1. LaTa₃O₉ (Pnma): r2SCAN computed bandgap energy 3.30 eV [expt.: LaTa3O9 (perovskite): band gap = 3.87 eV]
2. SrCa₂O₃ (P3̄m1), Ca-site Li (Li_Ca), optimal growth conditions for forming the defect: r2SCAN with HSE06 band edges (remark: further charges may be stable) charge-state +1 formation energy (EF at the VB maximum) 2.18 eV, charge-state 0 formation energy (EF at the VB maximum) 1.67 eV, charge-state -1 formation energy (EF at the VB maximum) 2.66 eV
3. TiO (P-62m), neutral Ti vacancy, site 2d at 1/3 2/3 0.5, Ti-rich: r2SCAN+U formation energy E_f 1.49 eV
4. ScNi(110) surface (Pm3̄m), terminated by ScNi over ScNi: r2SCAN work function φ 3.58 eV
5. RbH₂PO₃(100) surface (P2₁/c), terminated by H over P, O, RbO and O: r2SCAN surface energy σ 0.24 J/m²
6. Ti₂Pt₂SnSi (Pm), vacant Sn site (Va_Sn), Wyckoff position 1b at (0.37, 0.5, 0.62), most favourable chemical potential limit for the defect: r2SCAN with HSE06 band edges (remark: further charges may be stable) formation energy with the Fermi level at midgap 3.33 eV
7. ZnBe₃Se₄ (P4̄3m), Zn-site Ce (Ce_Zn): r2SCAN with HSE06 band edges charge-state transition level (+2/+1) referenced to the VBM 0.40 eV, charge-state transition level (+2/+1) under the CBM 3.16 eV, charge-state transition level (+1/0) referenced to the VBM 2.85 eV, charge-state transition level (+1/0) under the CBM 0.71 eV, charge-state transition level (0/-1) referenced to the VBM 3.51 eV, charge-state transition level (0/-1) under the CBM 0.05 eV
8. stannite-type Cu₂ZnSiTe₄, vacant Zn site (Va_Zn), optimal growth conditions for forming the defect: r2SCAN+rVV10 with HSE06 band edges (remark: further charges may be stable) charge-state 0 formation energy (EF at the VB maximum) 1.10 eV, charge-state -1 formation energy (EF at the VB maximum) 1.14 eV, charge-state -2 formation energy (EF at the VB maximum) 1.29 eV
9. HfZrO₄ (Pc), La–F defect pair (La_Hf–F_O), ordered alloy: PBE0 charge-state transition level (+1/0) referenced to the VBM 0.96 eV, charge-state transition level (0/-1) referenced to the VBM 5.66 eV, charge-state transition level (-1/-2) referenced to the VBM 5.67 eV
10. Ga3AlO6 (P-1), O vacancy, site 2i at 0.23 0.33 0.39, in the growth that favours it most: r2SCAN with HSE06 band edges (remark: further charges may be stable) formation energy with the Fermi level at midgap 0.71 eV
11. wurtzite AlN, vacancy–C defect pair (Va_Al–C_N): r2SCAN (remark: C_N–v_Al(0) can rearrange into a lower defect; C_N–v_Al can rearrange into a lower defect) metastable charge-state transition level (+1/0) referenced to the VBM 1.52 eV, metastable charge-state transition level (0/-1) referenced to the VBM 1.66 eV
12. CaCrO4 (I41/amd), Dy on Ca's site: r2SCAN with HSE06 band edges (remark: further charges may be stable; Its formation energy is below zero at every Fermi level, so either the crystal takes up this defect in bulk, or a competing phase that would limit it isn't listed) full width at half maximum of the emission band at room temperature for hole capture at charge 0 0.65 eV